Simulation summary

Within r²SCAN, Ca$_{2}$AgGe$_{2}$Si (Fmmm) is found to have a real relative permittivity (n² − k²) at 633 nm of 17 and an imaginary dielectric function ε$_{2}$(633 nm) of 14.
YVSbO$_{6}$ (Cc) was studied in r2SCAN+U shifted to the HSE06 gap, where its refractive index (589 nm, 10° from c) equals 1.99, its n$_{b}$(589 nm) equals 2.13 and its refractive index at 589 nm for light polarized almost perpendicular to the bc plane equals 2.14.